Sn2Mn2Lu (#139); PET-OMat-S (machine-learned potential) (remark: not the ground state; without LO-TO splitting); highest-frequency Γ mode without LO–TO splitting 238 1/cm
Mg3S2Te (#186); DFT (PBEsol) (remark: without LO-TO splitting); highest-frequency Γ mode without LO–TO splitting 393 1/cm
BeCdSi2As4 (I-4); HSE06 hybrid DFT (remark: without LO-TO splitting); highest-frequency Γ mode without LO–TO splitting 483 1/cm
Cs2SeI6 (#225); PET-MAD-S 1.6 (machine-learned potential) (remark: without LO-TO splitting); highest-frequency Γ mode without LO–TO splitting 180 1/cm
Hg3CdSTe3 (#38); DFT (PBEsol) (remark: without LO-TO splitting); highest-frequency Γ mode without LO–TO splitting 220 1/cm
Co5Hf (#216); PET-OMat-S (machine-learned potential) (remark: without LO-TO splitting); highest-frequency Γ mode without LO–TO splitting 352 1/cm
Ti5PbSi2 (I4/mcm); SevenNet-0 (machine-learned potential) (remark: without LO-TO splitting); highest-frequency Γ mode without LO–TO splitting 433 1/cm
MgAg2GeS2Se2 (#42); SevenNet-0 (machine-learned potential) (remark: without LO-TO splitting); highest-frequency Γ mode without LO–TO splitting 317 1/cm
PbSn3Ag2 (#224); DFT (PBEsol) (remark: without LO-TO splitting); highest-frequency Γ mode without LO–TO splitting 137 1/cm
CuCaAs (#187); DFT (PBEsol) (remark: without LO-TO splitting); highest-frequency Γ mode without LO–TO splitting 246 1/cm
In2ZnTi (#123); HSE06 hybrid DFT (remark: without LO-TO splitting); highest-frequency Γ mode without LO–TO splitting 239 1/cm
ZnMgS2 (#115), +0.75% biaxial strain in the (001) plane; DFT (PBEsol) (remark: without LO-TO splitting); highest-frequency Γ mode without LO–TO splitting 348 1/cm